{"formula": "3C-silicon carbide", "sg": "F-43m", "case": "substitutional N on the C site paired with substitutional N on the C site (N_C–N_C)", "xc": "r2SCAN meta-GGA", "relative energy of the most stable configuration found at 4.36 Å separation (q = +2, closest pair set to zero) [eV]": -0.18}
{"formula": "(01-12)-oriented V2Fe3Ge2 surface", "sg": "R3m", "case": "terminated by half a plane of Fe, with 2 V beneath, from the bulk band edges", "xc": "r2SCAN meta-GGA", "ionisation energy [eV]": 4.23}